| Crystal | Case | Functional | Remark | Result |
|---|---|---|---|---|
| free-standing (100) slab of monoclinic (P21/c) ZrO₂ with 2 cation layers | nothing adsorbed on either face | HSE06 on r2SCAN+rVV10 geometries | not checked against measurements; the k-mesh can miss a band edge | ionisation energy (mean of both faces) 8.36 eV; electron affinity (mean of both faces) 3.40 eV; calculated band gap (counting any surface states) 4.96 eV |
| free-standing (100) slab of antipolar orthorhombic (Pbca) Hf₀.₅Zr₀.₅O₂ with 6 cation layers | indexing basis (a, b, c) = (10.0, 5.2, 5.1) Å, interleaved Hf and Zr planes, ε∥ = -3% (biaxial), both faces bare | HSE06 on r2SCAN+rVV10 geometries | not checked against measurements; it may have no barrier to the lower form; only metastable; the k-mesh can miss a band edge | ionisation energy (mean of both faces) 8.38 eV; electron affinity (mean of both faces) 3.20 eV; calculated band gap (counting any surface states) 5.18 eV |
| free-standing (001) slab of monoclinic (P21/c) HfO₂ with 8 cation layers | after in-plane lattice relaxation, areas referred to the as-cut slab, bare surfaces | HSE06 on r2SCAN+rVV10 geometries | this method missed its lab check; the k-mesh can miss a band edge | ionisation energy (from the bulk band edge, mean of both faces) 8.66 eV |
| I41/amd TiO₂ (anatase) as a freestanding (001) slab 6 cation layers thick | biaxially strained by +2%, no adsorbates | one-shot HSE06 on r2SCAN+rVV10 orbitals and geometries | this method missed its lab check; the k-mesh can miss a band edge | ionisation energy (from the bulk band edge, mean of both faces) 7.76 eV |
| free-standing (1̄11) slab of monoclinic (P21/c) Hf₀.₅Zr₀.₅O₂ with 6 cation layers | Hf and Zr in alternate planes, bare, doped with 2 Gd for Hf and 1 O vacancy per 44 Å² cell, dopants in the second cation layer | r2SCAN+rVV10 | not checked against measurements; includes a move of the O vacancy to the surface; the k-mesh can miss a band edge; 4f levels left out | ionisation energy (face near the dopants) 6.47 eV; ionisation energy (far face) 6.81 eV; electron affinity (face near the dopants) 2.40 eV; electron affinity (far face) 2.75 eV; calculated band gap (counting any surface states) 4.06 eV |
| free-standing α-Ga₂O₃(112̄0) thin film (corundum, R3̄c, 6 cation layers) | reference cell for hkl: 5.0 × 5.0 × 13.4 Å, adsorbate loading per face: 2 H₂O per 39 Å² | r2SCAN+rVV10 | not checked against measurements; sensitive to the arrangement of H; the k-mesh can miss a band edge | ionisation energy (mean of both faces) 6.56 eV; electron affinity (mean of both faces) 2.99 eV; calculated band gap (counting any surface states) 3.57 eV |